BeGaAlO4 [Imma], interstitial F by r2SCAN, against HSE06's band edges => defect's donor level, below the conduction-band bottom 4.37 eV, defect's deepest level, from the nearer band edge 2.43 eV, defect's acceptor level, above the valence-band top 2.43 eV